Calculated properties

| Compound | Symmetry | Theory | Remark | Result |
|---|---|---|---|---|
| Ag₂Mg₇SnTe₁₀(123) surface | #3 | r2SCAN+rVV10 | may be polar | surface energy 0.46 J/m2 |
| Ru4GeSi5 | Pca21 | HSE06 hybrid DFT | - | theoretical least direct gap 1.06 eV; theoretical band gap with spin-orbit coupling 1.05 eV; density 7.46 g/cm³; energy above competing phases 16 meV/atom |
| IrCu₃H₆ | #229 | r2SCAN+rVV10 | - | volume 11.3 Å³/atom |
| MgSb₂S₄ | #62 | r2SCAN meta-GGA | - | net moment 0.00 μB/atom |